Task: estimate the r2SCAN+SOC result for the (11-20) surface of rhombohedral potassium tantalum oxide (KTaO₃) (space group R-3) (10.9 Å thick film).
Answer: surface energy γ 0.60 J m-2

Task: estimate the r2SCAN+rVV10 result for the (11-20) surface of rhombohedral strontium tin sulfide (SrSnS₃) (space group R-3) (10.2 Å thick film).
Answer: IP 6.05 eV

Task: estimate the DFT-LDA result for a nanosheet of monoclinic lithium thallium chloride (LiTlCl₄) (space group C2/m) (2 monolayers).
Answer: E_vac − E_CBM 5.79 eV

Task: estimate the PBEsol+DMFT result for a Ga-on-Si substitution (next to 6 Co, 1 Fe and 6 Si) in rhombohedral iron cobalt silicide (FeCo₃Si₄) (space group R3) (1 of 16 replaced).
Answer: highest long-lived on-site d-electron moment in the paramagnetic (PM) phase 0.396 Bohr magnetons and maximum instantaneous local moment of a d shell 1.648 Bohr magnetons